## decomposition of surface-bound SiH<sub>3</sub>SiHSiH<sub>3</sub> to surface-bound SiH<sub>3</sub>SiH and SiH<sub>3</sub> on silicon-terminated TaSi<sub>2</sub>(10-12)
harmonic transition-state theory on optB88-vdW//rev-vdW-DF2 results
remark: the same calculation in rev-vdW-DF2 missed its lab check on barriers; an adsorbate has partly split; the saddle has no imaginary mode on a rigid slab; the saddle is mainly another motion than the bond's breaking; further bonds break past the saddle
decadic logarithm of the forward rate coefficient in s⁻¹ at 200 °C: 8.9
decadic logarithm of the forward rate coefficient in s⁻¹ at 300 °C: 9.6
decadic logarithm of the forward rate coefficient in s⁻¹ at 400 °C: 10.0

## reaction RhO(Cp)* → Rh(Cp)* + O* on Rh(111)
harmonic transition-state theory on rev-vdW-DF2 results
remark: this method missed its lab check on barriers
decadic logarithm of the forward rate coefficient in s⁻¹ at 200 °C: 11.5
decadic logarithm of the forward rate coefficient in s⁻¹ at 300 °C: 11.8
decadic logarithm of the forward rate coefficient in s⁻¹ at 400 °C: 12.0
log10 of the reverse reaction rate per site in s⁻¹ at unit coverages and 300 °C: 9.1